DFT results

Compound & Space group & Theory & Minimum platinum–indium bond distance d_min [Å] & Minimum scandium–platinum bond distance d_min [Å] \\
\hline
ScPtIn2 & Cmcm & r2SCAN meta-GGA & 2.72 & 2.92 \\